Simulation summary

(H$_{3}$O)Cl·H$_{2}$O (Pm) by r²SCAN+rVV10 -> frequency of the softest optical mode at the Brillouin-zone center 115 cm⁻¹, highest Γ-point phonon frequency including LO–TO splitting 3521 cm⁻¹
gadolinium yttrium phosphide Gd$_{2}$Y$_{3}$P$_{4}$ (R-3m) by r²SCAN+rVV10 -> site magnetic moment (max.) 7.13 μB, magnetic polarization J 0.00 T, magnitude of the spin polarisation of the Fermi-level density of states 0.0 %, energy change from FM to the most stable non-FM ordering -17 meV per magnetic atom
calcium nickel manganese oxide CaNi$_{3}$Mn$_{4}$O$_{12}$ (Im-3) by r²SCAN+U -> E$_{form}$ -1.79 eV atom⁻¹
lithium cadmium indium selenide LiCd$_{2}$InSe$_{4}$ (Pc) by r²SCAN+rVV10 -> ρ 5.08 g cm⁻³, energy of cohesion 3.09 eV atom⁻¹